Calculated properties

Formula; Symmetry; Case; Functional; Lattice constant a [Å]; c-axis lattice parameter [Å]; Density [g cm⁻³]; avg. NN distance r_NN [Å]; Minimum distance from Hf to its nearest neighbors [Å]; Longest center-to-vertex distance in the Hf coordination polyhedron [Å]
HfTi₃Nb₂N₆; P3m1; at p = 4 GPa; DFT (PBEsol); 3.031; 15.00; 8.241; 2.139; 2.183; 2.196